Computed values

DFT-PBE run on rhombohedral Bi finished: lattice constant a = 4.583 Å, lattice constant c = 12.16 Å, density = 9.411 g/cm³, mean distance to the nearest neighbour = 3.107 Å, shortest distance between two atoms = 3.107 Å; vs measured: a = 4.56, c = 11.87 Å (single crystal), density 9.78 g/cm³ (rhombohedral, 293 K)
SevenNet-0 (machine-learned potential) run on tetragonal IrNiCuAl3(110) slab in P4mm, no. 99, 8.4 Å thick film finished: surface energy = 1.23 J/m²
DFT-PBE run on cubic ordered Sn0.625Si0.375 in P-43m, no. 215, Al atom occupying a Si lattice site, 1 out of 12 finished: computed gap between filled and empty levels = 0.000 eV
PBEsol+D3(BJ) run on rhombohedral ordered AlP0.75As0.25 in R3m, no. 160 finished: computed widest gap near the Fermi level = 1.230 eV, computed gap between filled and empty levels = 1.230 eV
SevenNet-0 (machine-learned potential) run on monoclinic YScIn2N4 in Cm, no. 8 finished: formation energy = -0.80 eV per atom
DFT-PBEsol run on trigonal TaSi4C5 in P3m1, no. 156, neutral O interstitial defect, pure-element reservoirs, 40-atom supercell finished: formation energy = -1.50 eV
PET-OMAD-S (machine-learned potential) run on monoclinic CuAl6(100) slab in C2/m, no. 12, 13.3 Å thick film finished: surface energy = 1.09 J/m²
DFT-PBE run on rhombohedral ordered In0.5Al0.5As0.5Sb0.5(11-20) slab in R3m, no. 160, 8.8 Å thick film finished: electron affinity = 4.02 eV
DFT-PBEsol run on tetragonal Ti2WAl9 in P4/mmm, no. 123, Ge atom occupying an Al lattice site (site 3 of 4), 1 out of 18 finished: lattice constant a = 3.964 Å, lattice constant c = 11.67 Å, mean distance from the doped site to its 12 nearest neighbours = 2.810 Å, change in volume per atom = -0.006 %
DFT-PBEsol run on CuPt-ordered GaP0.5As0.5 in R3m, no. 160 (remark: doubtful: it includes the strain energy of another functional's geometry) finished: formation energy = -0.32 eV per atom
DFT-PBE run on tetragonal LaC2 in I4/mmm, (001) surface, 6.6 Å film finished: density of states within about 0.2 eV of the Fermi level = 0.325 states/eV per atom
revPBE run on Hf2TiS6, 2D form finished: ionization energy = 6.04 eV